Calculated properties

Calculations on rhombohedral B2PSb (11-20) [R3m] (3.5 Å film) with rev-vdW-DF2 (remark: doubtful: it includes the strain energy of another functional's geometry) yield a surface energy of 0.98 J/m².